DFT results

Formula, Case, Method, Remark, Result
"methylated amorphous SiO2 as a model for SiOCH, with 2.8 Si–CH3 nm⁻² and 1.4 OH nm⁻²", "reaction MeSO3H → O3SMe* + H* (by O-H scission, opening one of the surface's Si-O bonds; MeSO3H = methanesulfonic acid), 1.45 nm² supercell, gas pressure 10 Pa", transition-state theory on r2SCAN+rVV10, this method missed its lab check on sticking probabilities; one patch of a glass that a learned potential made; the slab may have a lower form; with estimated vibrations, log10(A / s⁻¹) for the reaction from the adsorbed state at 250 °C 12.3; log10(k/s⁻¹) from the adsorbed state at 250 °C -2.0
bare Ru(0001), "reaction HfCp(NMe2)3 → Hf(C5H5)(NMe2)2* + NMe2* (HfCp(NMe2)3 = (cyclopentadienyl)tris(dimethylamido)hafnium) at a full inhibitor layer of HCOOH (bound by HCOOH → CHO2* + ½ H2; 7.6 per nm²), less one molecule per cell,, 1.57 nm² cell, gas at 10 Pa", transition-state theory on r2SCAN+rVV10, "not checked against measurements; an unconfirmed saddle; the inhibitors move aside, over an unknown barrier; with estimated vibrations", log10(A / s⁻¹) for the reaction from the adsorbed state at 250 °C 8.4; log10(k/s⁻¹) from the adsorbed state at 250 °C -9.7
amorphous Si3N4 with 4.3 NH2 and 4.3 NH per 100 Å² of surface, "reaction [C4H10O3Si]H* + HfCp(NMe2)3 → [C4H10O3Si]Hf(C5H5)(NMe2)2* + HNMe2 (HfCp(NMe2)3 = (cyclopentadienyl)tris(dimethylamido)hafnium) at a full inhibitor layer of butyltrihydroxysilane (bound by Si(nBu)(OH)3 + NH2* → SiC4H11O3* + NH3; 3.4 per nm²), less one molecule per cell,, 1.16 nm² supercell, gas pressure 10 Pa", transition-state theory on r2SCAN+rVV10, not checked against measurements; its edge-sharing tetrahedra may be unusually reactive; one patch of a glass that a learned potential made; the reference layer relaxed to a lower form; the slab has a lower form; with estimated vibrations, "log10(A / s⁻¹) for the reaction from the adsorbed state at 250 °C 11.2; log10(k/s⁻¹) from the adsorbed state at 250 °C 11.6; log10 k_r (reverse reaction, k_r in s⁻¹) at 250 °C 7.5; log10 of the reaction probability per surface collision at 250 °C 0.0"
bare tungsten(110), "reaction [C2H5O]* + Hf(NMe2)4 → NMe2* + [C2H5O]Hf(NMe2)3 (Hf(NMe2)4 = tetrakis(dimethylamido)hafnium) at a full inhibitor layer of ethanol (bound by EtOH → C2H5O* + ½ H2; 6.7 per nm²), 1.48 nm² supercell, gas pressure 10 Pa", transition-state theory on r2SCAN+rVV10, "not checked against measurements; an inhibitor lifts off the surface, over an unknown barrier; an unconfirmed saddle; with estimated vibrations", log10(A / s⁻¹) for the reaction from the adsorbed state at 250 °C 8.5; log10(k/s⁻¹) from the adsorbed state at 250 °C -13.6
bare Mo(110), "reaction [C5H13O2Si]* + Hf(NMe2)4 → NMe2* + [C5H13O2Si]Hf(NMe2)3* (Hf(NMe2)4 = tetrakis(dimethylamido)hafnium) at a full inhibitor layer of trimethoxy(propyl)silane (bound by Si(nPr)(OMe)3 → SiC5H13O2* + CH2O* + ½ H2; 2.0 per nm²), 1.54 nm² cell, gas at 10 Pa", transition-state theory on r2SCAN+rVV10, not checked against measurements; an unconfirmed saddle; with estimated vibrations, log10(A / s⁻¹) for the reaction from the adsorbed state at 250 °C 9.1; log10(k/s⁻¹) from the adsorbed state at 250 °C -12.1